First-principles data

DFT (r2SCAN) run on Ni₂PdTe₂ in #15 finished: bare Drude plasma energy = 4.35 eV, lowest bare plasma energy over all polarisations = 3.11 eV, lowest plasmon energy = 17.36 eV, plasmonic quality factor −ε1/ε2 at 633 nm = 0.43, solar absorptance αs (opaque) = 38 %, luminous transmittance T_lum for a 10 nm thin film = 34 %
DFT (r2SCAN) run on Ca₃IrAl₃Ge₂ in #189 finished: bare Drude plasma energy = 3.66 eV, lowest bare plasma energy over all polarisations = 2.95 eV, lowest plasmon energy = 14.27 eV, solar absorptance αs (opaque) = 52 %, luminous transmittance T_lum for a 10 nm thin film = 26 %, width of the photon-energy range with hyperbolic dispersion = 0.00 eV
DFT (r2SCAN) run on La₃Pd₅ in #63 finished: bare Drude plasma energy = 2.81 eV, lowest bare plasma energy over all polarisations = 2.70 eV, lowest plasmon energy = 10.13 eV, solar absorptance αs (opaque) = 47 %, luminous transmittance T_lum for a 10 nm thin film = 28 %, width of the photon-energy range with hyperbolic dispersion = 0.00 eV
DFT (r2SCAN) run on ZrPt₂Ag in #123 finished: bare Drude plasma energy = 4.77 eV, lowest bare plasma energy over all polarisations = 3.92 eV, lowest plasmon energy = 10.19 eV, interband threshold energy Eib = 0.32 eV, solar absorptance αs (opaque) = 49 %, luminous transmittance T_lum for a 10 nm thin film = 16 %
r²SCAN+rVV10 run on Zr₂TiTe₆ in #12 finished: bare Drude plasma energy = 2.11 eV, lowest bare plasma energy over all polarisations = 1.42 eV, lowest plasmon energy = 17.23 eV, solar absorptance αs (opaque) = 58 %, luminous transmittance T_lum for a 10 nm thin film = 52 %, width of the photon-energy range with hyperbolic dispersion = 0.02 eV
DFT (r2SCAN) run on NbP in #187 finished: bare Drude plasma energy = 2.20 eV, lowest bare plasma energy over all polarisations = 1.97 eV, lowest plasmon energy = 20.84 eV, solar absorptance αs (opaque) = 50 %, luminous transmittance T_lum for a 10 nm thin film = 21 %, width of the photon-energy range with hyperbolic dispersion = 0.00 eV
DFT (r2SCAN) run on ScPd₂Au in #59 finished: bare Drude plasma energy = 4.64 eV, lowest bare plasma energy over all polarisations = 4.11 eV, lowest plasmon energy = 9.73 eV, solar absorptance αs (opaque) = 44 %, luminous transmittance T_lum for a 10 nm thin film = 27 %, width of the photon-energy range with hyperbolic dispersion = 0.00 eV
DFT (r2SCAN) run on Mg₂Au₂Al₃ in #12 finished: bare Drude plasma energy = 6.10 eV, lowest bare plasma energy over all polarisations = 5.22 eV, lowest plasmon energy = 15.30 eV, plasmonic quality factor −ε1/ε2 at 633 nm = 0.40, solar absorptance αs (opaque) = 32 %, luminous transmittance T_lum for a 10 nm thin film = 19 %
DFT (r2SCAN) run on ordered Hf₀.₂₅Zr₀.₇₅As in #156 finished: bare Drude plasma energy = 2.99 eV, lowest bare plasma energy over all polarisations = 2.28 eV, lowest plasmon energy = 18.64 eV, plasmonic quality factor −ε1/ε2 at 633 nm = 0.17, solar absorptance αs (opaque) = 46 %, luminous transmittance T_lum for a 10 nm thin film = 34 %
DFT (r2SCAN) run on Sr2Au3Al6 in P-62m finished: bare Drude plasma energy = 3.79 eV, lowest bare plasma energy over all polarisations = 3.19 eV, lowest plasmon energy = 13.05 eV, plasmonic quality factor −ε1/ε2 at 633 nm = 0.64, solar absorptance αs (opaque) = 35 %, luminous transmittance T_lum for a 10 nm thin film = 32 %
DFT (r2SCAN) run on TaMoFe in #129 finished: bare Drude plasma energy = 4.23 eV, lowest bare plasma energy over all polarisations = 2.29 eV, lowest plasmon energy = 22.30 eV, solar absorptance αs (opaque) = 38 %, luminous transmittance T_lum for a 10 nm thin film = 15 %, width of the photon-energy range with hyperbolic dispersion = 0.00 eV
r²SCAN+rVV10 run on Au₄GaBi₅ in #12 finished: bare Drude plasma energy = 4.97 eV, lowest bare plasma energy over all polarisations = 4.31 eV, lowest plasmon energy = 10.36 eV, plasmonic quality factor −ε1/ε2 at 633 nm = 0.75, solar absorptance αs (opaque) = 27 %, luminous transmittance T_lum for a 10 nm thin film = 17 %
DFT (r2SCAN) run on SmRu₄Sn₆ in #121 finished: bare Drude plasma energy = 1.47 eV, lowest bare plasma energy over all polarisations = 1.36 eV, lowest plasmon energy = 15.53 eV, solar absorptance αs (opaque) = 53 %, luminous transmittance T_lum for a 10 nm thin film = 24 %, width of the photon-energy range with hyperbolic dispersion = 0.00 eV
DFT (r2SCAN) run on TbPd2Si2 in I4/mmm finished: bare Drude plasma energy = 5.59 eV, lowest bare plasma energy over all polarisations = 4.78 eV, plasmonic quality factor −ε1/ε2 at 633 nm = 0.47, solar absorptance αs (opaque) = 39 %, luminous transmittance T_lum for a 10 nm thin film = 43 %, average interband contribution to Im(ε) in the 800–2500 nm range = 27
DFT (r2SCAN) run on PdBr₃F in #12 finished: bare Drude plasma energy = 3.66 eV, lowest bare plasma energy over all polarisations = 1.42 eV, lowest plasmon energy = 5.89 eV, solar absorptance αs (opaque) = 59 %, luminous transmittance T_lum for a 10 nm thin film = 62 %, width of the photon-energy range with hyperbolic dispersion = 0.91 eV
DFT (r2SCAN) run on Ca₂Pd₂In₃ in #12 finished: bare Drude plasma energy = 4.12 eV, lowest bare plasma energy over all polarisations = 3.49 eV, lowest plasmon energy = 11.00 eV, plasmonic quality factor −ε1/ε2 at 633 nm = 0.46, solar absorptance αs (opaque) = 36 %, luminous transmittance T_lum for a 10 nm thin film = 32 %
DFT (r2SCAN) run on LaMgPd₂ in #59 finished: bare Drude plasma energy = 4.08 eV, lowest bare plasma energy over all polarisations = 1.99 eV, lowest plasmon energy = 8.93 eV, plasmonic quality factor −ε1/ε2 at 633 nm = 0.53, solar absorptance αs (opaque) = 40 %, luminous transmittance T_lum for a 10 nm thin film = 40 %
DFT (r2SCAN) run on Sr₃Pd₂Ag₉ in #71 finished: bare Drude plasma energy = 4.65 eV, lowest bare plasma energy over all polarisations = 4.43 eV, lowest plasmon energy = 7.36 eV, plasmonic quality factor −ε1/ε2 at 633 nm = 0.94, solar absorptance αs (opaque) = 33 %, luminous transmittance T_lum for a 10 nm thin film = 46 %
r²SCAN+rVV10 run on TiTeSe in P3m1 finished: bare Drude plasma energy = 2.18 eV, lowest bare plasma energy over all polarisations = 0.71 eV, lowest plasmon energy = 6.43 eV, solar absorptance αs (opaque) = 55 %, luminous transmittance T_lum for a 10 nm thin film = 44 %, width of the photon-energy range with hyperbolic dispersion = 0.07 eV
DFT (r2SCAN) run on BaGa₂Ge₂ in #164 finished: bare Drude plasma energy = 2.39 eV, lowest bare plasma energy over all polarisations = 1.77 eV, lowest plasmon energy = 12.37 eV, solar absorptance αs (opaque) = 54 %, luminous transmittance T_lum for a 10 nm thin film = 26 %, width of the photon-energy range with hyperbolic dispersion = 0.00 eV
DFT (r2SCAN) run on CuAu₈Sn₂ in #71 finished: bare Drude plasma energy = 6.05 eV, lowest bare plasma energy over all polarisations = 4.95 eV, plasmonic quality factor −ε1/ε2 at 633 nm = 0.99, solar absorptance αs (opaque) = 25 %, luminous transmittance T_lum for a 10 nm thin film = 26 %, width of the photon-energy range with hyperbolic dispersion = 0.00 eV
DFT (r2SCAN) run on LaPd₉Au₃ in #12 finished: bare Drude plasma energy = 3.23 eV, lowest bare plasma energy over all polarisations = 2.94 eV, lowest plasmon energy = 7.72 eV, plasmonic quality factor −ε1/ε2 at 633 nm = 0.12, solar absorptance αs (opaque) = 39 %, luminous transmittance T_lum for a 10 nm thin film = 23 %
DFT (r2SCAN) run on LiPd₂Tl in #139 finished: bare Drude plasma energy = 6.53 eV, lowest bare plasma energy over all polarisations = 5.43 eV, lowest plasmon energy = 8.91 eV, plasmonic quality factor −ε1/ε2 at 633 nm = 0.62, solar absorptance αs (opaque) = 33 %, luminous transmittance T_lum for a 10 nm thin film = 35 %
DFT (r2SCAN) run on RhIr₈ in #139 finished: bare Drude plasma energy = 8.94 eV, plasmonic quality factor −ε1/ε2 at 633 nm = 0.62, solar absorptance αs (opaque) = 20 %, luminous transmittance T_lum for a 10 nm thin film = 9 %, width of the photon-energy range with hyperbolic dispersion = 0.00 eV, average interband contribution to Im(ε) in the 800–2500 nm range = 52